Simulation summary

r²SCAN+rVV10 gives C9H19BN4O5 (Cc) a mean C Bader volume of 7.4 Å³, a mean H Bader volume of 5.4 Å³, a mean B Bader volume of 1.2 Å³, a mean O Bader volume of 15.1 Å³ and a mean N Bader volume of 9.1 Å³.

r²SCAN+rVV10 gives Ag2CeBr8 (C2/m, No. 12) a mean Ag Bader volume of 20.9 Å³, a mean Ce Bader volume of 18.6 Å³ and a mean Br Bader volume of 36.6 Å³.